HSE predicts that CaCu<sub>3</sub> in R-3m has an average volume per atom of 18.8 Å³/atom.

PET-OMat-S (machine-learned potential) gives ScPtCu in I4mm an arithmetic mean of the Voigt and Reuss shear moduli of 36.33 GPa, an E<sub>VRH</sub> of 98.97 GPa, an elastic constant C<sub>11</sub> of 133.7 GPa, an elastic constant C<sub>12</sub> of 113.3 GPa, an elastic constant C<sub>13</sub> of 96.91 GPa and an elastic constant C<sub>33</sub> of 207.5 GPa.

r²SCAN predicts that ordered CdSn<sub>0.5</sub>Ge<sub>0.5</sub>N<sub>2</sub> in I-4 (on the lattice of Zn2SnGeN4) has a min. optical phonon freq. at Γ (imag. as negative) of 83.30 1/cm.

HSE predicts that ordered Mg<sub>0.5</sub>Hg<sub>0.5</sub>PbP<sub>2</sub> in I-4 has a computed band gap of 0.25 eV.

PBEsol+DMFT predicts that NbO in Pm-3m (-1% uniaxial strain along [111]) has a largest long-lived d-shell local moment in the paramagnetic state of 0.118 Bohr magnetons, a largest instantaneous d-shell magnetic moment of 1.581 Bohr magnetons and an effective mass enhancement of 1.127.

HSE gives CoPt2Ni in C2/m a density of electronic states g(E) within roughly 0.4 eV on either side of the Fermi level of 0.318 states/eV per atom, a spin polarization around the Fermi energy of -16.42 % and a max. atomic spin moment m<sub>s</sub> of 2.185 Bohr magnetons.

r²SCAN gives Y2Ir2In in Immm a min. optical phonon freq. at Γ (imag. as negative) of 81.40 1/cm.

EAM (force field) gives Ta4Ni3 in P6/mmm an elastic constant C<sub>44</sub> of 15.21 GPa, a Hill-averaged Poisson ratio of 0.375, a polycrystalline longitudinal sound velocity of 3.712 km s⁻¹, a v<sub>t</sub> (polycrystal) of 1.660 km s⁻¹ and a Debye temperature Θ<sub>D</sub> from the average sound velocity of 227.4 K.

GGA-PBEsol gives Nb<sub>2</sub>W<sub>3</sub>Mo<sub>4</sub> in P-3m1 (-0.5% biaxial strain in the (0001) plane) an average volume per atom of 15.8 Å³/atom.

r²SCAN gives Cu<sub>2</sub>HgSnSe<sub>2</sub>Te<sub>2</sub> in Fmm2 (+0.5% uniaxial strain along [010]) a min. optical phonon freq. at Γ (imag. as negative) of 31.31 1/cm.

r²SCAN gives YAlV<sub>2</sub>O<sub>8</sub> in I-4 (remark: doubtful) an average electron effective mass of 4.51 m0.

LDA gives PbZnS<sub>2</sub> in Pmn2<sub>1</sub> (at 1 GPa) a computed band gap of 0.27 eV.

r²SCAN gives Ti<sub>3</sub>Nb<sub>3</sub>Pt<sub>2</sub> in Pmm2 a λ of 0.280 and an electronic mean free path ℓ at 300 K of 6.537 nm.

PBEsol+DMFT gives Cr4Te5Se3 in R3 a largest long-lived d-shell local moment in the paramagnetic state of 3.662 Bohr magnetons and a largest instantaneous d-shell magnetic moment of 3.852 Bohr magnetons.

r²SCAN predicts that MgHf<sub>2</sub>O<sub>5</sub> in Cmcm has a length of lattice vector a of 3.952 Å, a lattice constant b of 10.30 Å, a unit cell dimension c of 10.41 Å, a volumetric mass density of 7.233 g cm⁻³ and a mean nearest-neighbor separation of 2.015 Å.

rVV10 predicts that Sr<sub>2</sub>MgI<sub>6</sub> in C2/m has an E<sub>f</sub> of -1.82 eV per atom.

GGA-PBEsol gives Al<sub>7</sub>P<sub>2</sub>As<sub>3</sub>Sb<sub>2</sub> in R3m (+3% biaxial strain in the (10-10) plane) a ΔE vs. the undeformed cell of 17.57 meV per atom and a mean in-plane normal stress in the tension-positive convention of 3.804 GPa.

r²SCAN predicts that NbIn<sub>2</sub> in P4/mmm has an E<sub>f</sub> of -0.09 eV per atom.

GGA-PBEsol predicts that MgPtPdSi in F-43m has a min. optical phonon freq. at Γ (imag. as negative) of 95.92 1/cm.

GW (G0W0 from PBE) predicts that LiHf<sub>2</sub>N<sub>3</sub> in P-3m1 has a computed direct gap E<sub>g</sub>,dir of 3.603 eV.

GGA-PBEsol gives TiSi<sub>3</sub>C<sub>4</sub> in P-4m2 (at 4 GPa) an average volume per atom of 10.8 Å³/atom.

DD-r2SCANH+SOC gives Sc2PbTiO6 in R3 a computed direct gap E<sub>g</sub>,dir of 4.078 eV.

GGA-PBEsol predicts that Fr<sub>2</sub>HfF<sub>6</sub> in P-3m1 has an arithmetic mean of the Voigt and Reuss shear moduli of 9.68 GPa, an E<sub>VRH</sub> of 25.28 GPa, an elastic constant C<sub>11</sub> of 39.46 GPa, an elastic constant C<sub>12</sub> of 18.44 GPa and an elastic constant C<sub>13</sub> of 14.61 GPa.

HSE predicts that TaWMo<sub>2</sub>N<sub>4</sub> in P-3m1 (remark: doubtful: it includes the strain energy of another functional's geometry) has an E<sub>f</sub> of -0.44 eV per atom.

GGA-PBEsol predicts that Cu<sub>6</sub>AuAl in P-6m2 has an average volume per atom of 12.5 Å³/atom.

HSE gives BaPdPbSi<sub>2</sub> in I4mm a computed band gap of 0.00 eV.

LDA predicts that PtZnIn in F-43m has an E<sub>f</sub> of -0.38 eV per atom.

r²SCAN gives ordered Cs<sub>0.25</sub>Rb<sub>0.25</sub>K<sub>0.5</sub>I in P2/m a length of lattice vector a of 8.983 Å, a lattice constant b of 5.178 Å, a unit cell dimension c of 9.034 Å, a volumetric mass density of 3.367 g cm⁻³, a mean nearest-neighbor separation of 3.611 Å and a ∠(a, c) of the conventional cell of 109.3 deg.

LDA gives BaZnIn<sub>3</sub> in I4mm an average volume per atom of 25.5 Å³/atom.

HSE gives Ti<sub>3</sub>Ru in Cmcm (remark: doubtful: it includes the strain energy of another functional's geometry) an E<sub>f</sub> of -0.44 eV per atom.

GGA-PBEsol predicts that ordered K<sub>0.5</sub>Na<sub>1.5</sub>HOCl in Pm has an E<sub>f</sub> of -1.56 eV per atom.

DD-RSH-CAM gives ordered AgTe<sub>0.25</sub>S<sub>1.75</sub> in P1 (+1.2% biaxial strain in the (001) plane) a computed direct gap E<sub>g</sub>,dir of 2.664 eV.